rev-vdW-DF2 run on Ni(111) (clean surface), ordered monolayer of the carboxylic acid C5H10O2 (R-COOH → RCOO* + ½ H2, R = butyl), 3.85 molecules per nm², 1 per cell (remark: not checked against measurements; uncertain by about 0.2 μB) finished: ΔM_spin of the FM slab upon adsorption = 0.1 μB per molecule
PBEsol on HSE06 geometries run on monoclinic HfO2 (P2_1/c), Rh-for-Hf substitution, charge +2, spin 3/2, about C1 symmetry, nucleus: Rh with 6 O at 1.85 to 2.13 Å, part of the defect and with the most spin (remark: transition-metal guests' couplings missed their lab check; a lower, rearranged state exists; the orbital term is left out, and may be large) finished: isotropic hyperfine constant a_iso of rhodium-103 = 17.3 MHz, anisotropic ¹⁰³Rh hyperfine constant b (A∥ = a + 2b) = -3.95 MHz
rev-vdW-DF2 run on adsorbed Al(CH3)2 on the Al-terminated (001) surface of θ-CuAl2 with a hexafluoroacetylacetonate (hfac) precoverage of 2.2 per nm², 1.83 nm² cell, hfac: hexafluoroacetylacetonate (remark: the layer rearranges into a lower form than its reference; the layer has a lower arrangement that the search missed; the search may have missed a lower arrangement of the layer) finished: Bader charge on the adsorbate (net) = 0.31 e, adsorbate-induced work function change = -0.07 eV, highest harmonic wavenumber of the adsorbate = 3047 cm⁻¹
LDA run on wurtzite AlN with Fe on 4.17% of the cation sites, stress-free, one quasi-random Al46Fe2N48 cell, uniform polarization reversal through the layered hexagonal structure (remark: not checked against measurements) finished: ferroelectric switching energy barrier = 189.0 meV per formula unit, relative energy of the reversed state (initial state = 0, dopants not redistributed) = 0.0 meV per formula unit
r²SCAN run on amorphous oxide with a metal composition of In:Ga:Zn = 3:2:1, 10 O atoms (those within 4 Å of the defect) at an O vacancy (charge +2; the missing O was bonded to 1 In and 2 Ga; nearest metals Ga at 1.7 Å, In at 2.4 Å, Ga at 2.9 Å, Ga at 3.0 Å and In at 3.4 Å) (remark: not checked against measurements; a learned potential made the glass; includes a lasting rearrangement of the glass; without the cell's charged background, about 0.2 eV higher per unit of positive charge) finished: average O 1s XPS binding-energy shift (initial-state approximation, referenced to the same atoms without the defect) = 0.12 eV
PBEsol ΔSCF on r2SCAN+rVV10 geometries run on bare (0001) face of beta-Si3N4, O atom (bonded to C, and to Si of the surface; one of 2 alike) of intact adsorbed Mo(CO)6, coverage 0.67 per nm² (remark: not checked against measurements; the surface is metastable, as it has a lower form; at best metastable, as a reacted form is lower) finished: shift in O 1s binding energy from O bonded to C in gaseous hexacarbonylmolybdenum = -1.68 eV
GGA-PBEsol run on Cr at the coincidence interface of Rh(111) with Ti-terminated TiN(111), one solute atom per 1.00 nm², matched at 16:13 surface cells, rotated by 13.9°, TiN strained by -0.4% and -0.4% (remark: the same calculation in r2SCAN missed its lab check; an idealized interface, with no sites tried inside the TiN; the conductor would break within itself first) finished: Δ(2γ_int) per solute atom in the Rice-Wang model, solute on the TiN fracture surface (negative = embrittling) = 1.82 eV
RPBE//r2SCAN+rVV10 run on GaN(0001), with three F for every four top Ga atoms, ligand transfer F* + Hhfac → hfac* + HF, which hands hfac to a top Ga atom (originally bonded to 3 N and 3 F), 1.40 nm² cell (remark: not checked against measurements; the polar slab has an unscreened field) finished: reaction energy with the surface in its lowest-energy configuration found, separated reactants to separated products = 0.07 eV